DFT results

Compound, Space group, System, Functional, Remark, Result
TiWMoCo5, Amm2, -, r²SCAN, -, electronic density of states near the Fermi level (within about 0.4 eV) 0.931 states/eV per atom; spin polarization around the Fermi energy -5.19 %; max. atomic spin moment m_s 1.316 μB
BaAgI3, C2/m, "(001) surface, 10.2 Å film", HSE06, -, calculated minimum direct band gap 4.024 eV
TaRh₄Al₅, "P4/mmm, No. 123", "(110) face, 6.2 Å film", SG4, doubtful: it includes the strain energy of another functional's geometry, surface energy per unit area 2.3 J m-2
MoCoGa, "I4mm, No. 107", -, r2SCAN+rVV10, -, electronic density of states near the Fermi level (within about 0.2 eV) 0.559 states/eV per atom; mean magnitude of the group velocity on the Fermi surface 3.837 10⁵ m/s; spin polarization around the Fermi energy 3.04 %; max. atomic spin moment m_s 0.939 μB